Calculated properties

Q: What does r2SCAN with HSE06 band edges give for F on O's site in M-YTaO4 in C2/c (site 8f at 0.16 0.29 0.66)?
A: The donor level (+/0) above Ev is 4.40 eV and the donor level (+/0) below Ec is 1.32 eV.